DFT results

crystal	space group	system	theory	remark	result
tetragonal Al₃Nb	No. 139	vacancy-mediated migration of potassium, substitutional on the Al site, paired with an Al vacancy, chemical potentials limited by the elemental phases or spontaneous vacancy formation, competing compounds neglected	DFT-r2SCAN	this method missed its lab check; an upper bound; diffusion in real samples may be far faster	activation energy of diffusion with equilibrium vacancies, Nb-rich 3.22 eV; activation energy of diffusion with equilibrium vacancies, Al-rich 3.86 eV
Nb	Im-3m	Na migration by the vacancy mechanism, on Nb's site, paired with a vacancy of Nb	DFT-r2SCAN	this method missed its lab check on differences between solutes	activation energy of diffusion with equilibrium vacancies 2.95 eV; activation energy for diffusion with a frozen-in vacancy concentration 0.17 eV
trigonal V₂N	No. 162	vacancy-mediated migration of platinum, substitutional on the V site, paired with a V vacancy, chemical potentials limited by the elemental phases or spontaneous vacancy formation, competing compounds neglected	optB86b-vdW on r²SCAN geometries	the same calculation in r2SCAN missed its lab check; diffusion in real samples may be far faster	activation energy of diffusion with equilibrium vacancies, V-rich 4.98 eV; activation energy of diffusion with equilibrium vacancies, N-rich 3.33 eV
TiB2	P6/mmm	Bi migration by the vacancy mechanism, on Ti's site, paired with a vacancy of Ti, rich limits set by the pure elements or spontaneous vacancies, ignoring other compounds	optB86b-vdW on r²SCAN geometries	the same calculation in r2SCAN missed its lab check; may not be converged with the cell's size; an upper bound; diffusion in real samples may be far faster	activation energy of diffusion with equilibrium vacancies, Ti-rich 10.04 eV; activation energy of diffusion with equilibrium vacancies, B-rich 6.75 eV
orthorhombic ZrSi₂	No. 63	vacancy-mediated migration of indium, on Si's site, paired with a Si vacancy, axes c < a < b, rich limits from the pure elements or spontaneous vacancy formation, competing phases ignored	DFT-r2SCAN	this method missed its lab check; diffusion in real samples may be far faster	activation energy of diffusion with equilibrium vacancies, Zr-rich 1.22 eV; activation energy of diffusion with equilibrium vacancies, Si-rich 2.01 eV
hexagonal Ti₃SiC₂	No. 194	vacancy-mediated migration of zirconium, substitutional on the Si site, paired with V_Si	optB86b-vdW on r²SCAN geometries	the same calculation in r2SCAN missed its lab check; diffusion in real samples may be far faster	diffusion activation energy at the equilibrium vacancy concentration, bulk Si reference 3.36 eV
cubic AlSc	No. 221	vacancy-mediated migration of niobium, substitutional on the Sc site, paired with a Sc vacancy, chemical potentials limited by the elemental phases or spontaneous vacancy formation, competing compounds neglected	optB86b-vdW on r²SCAN geometries	the same calculation in r2SCAN missed its lab check; the whole cell distorts, so it may depend on the cell's size; diffusion in real samples may be far faster	activation energy of diffusion with equilibrium vacancies, Sc-rich 2.65 eV; activation energy of diffusion with equilibrium vacancies, Al-rich 1.70 eV
tetragonal Al₃Ru₂	No. 139	vacancy-mediated migration of lithium, substitutional on the Ru site, paired with a Ru vacancy, chemical potentials limited by the elemental phases or spontaneous vacancy formation, competing compounds neglected	DFT-r2SCAN	this method missed its lab check; an upper bound; diffusion in real samples may be far faster	activation energy of diffusion with equilibrium vacancies, Ru-rich 5.53 eV; activation energy of diffusion with equilibrium vacancies, Al-rich 3.62 eV